crystal	case	method	remark	¹⁷O quadrupole coupling C_Q (eQV_zz/h) [MHz]
amorphous InGaZnO4	O atom (bonded to 1 In, 1 Ga and 2 Zn at 1.93 to 2.28 Å), defect-free, quenched sample 1	HSE06 on r²SCAN geometries	such values missed their lab check; a learned potential made the glass	-1.75